First-principles data

r²SCAN+rVV10 run on amorphous Ta22.4Si4.2La3.6O69.8 (remark: a learned potential made the glass) finished: density = 6.859 g/cm³, Young's modulus = 84.2 GPa, mean coordination of the cations = 5.63, mean bond length = 2.012 Å, formation energy = -3.11 eV/atom
r²SCAN+rVV10 run on amorphous Zn39Si35P26 oxide (remark: a learned potential made the glass) finished: density = 3.214 g/cm³, Young's modulus = 62.5 GPa, mean coordination of the cations = 4.09, mean bond length = 1.749 Å, formation energy = -2.41 eV/atom